ordered Hf0.5Zr0.5O2 in Pc, pair made of silicon at the hafnium position and silicon at the hafnium position (Si_Hf–Si_Hf), polar orthorhombic phase, Hf and Zr in alternate (001) planes, charge +1, spin 1/2, about C1 symmetry, nucleus: Zr with 7 O at 2.09 to 2.29 Å, 3.7 Å from the atom with the most spin
functional: HSE
remark: a lower, rearranged state exists; the isotropic part lacks core polarization
axial hyperfine parameter b of ⁹¹Zr (defined by A∥ = a + 2b): -0.32 MHz